r2SCAN+rVV10 predicts that HoErN2 (R-3m) has an enthalpy of formation of -2.12 eV atom⁻¹. DFT-r2SCAN predicts that Na5Tl2Cl7 (Cmmm) has an enthalpy of formation of -1.80 eV atom⁻¹.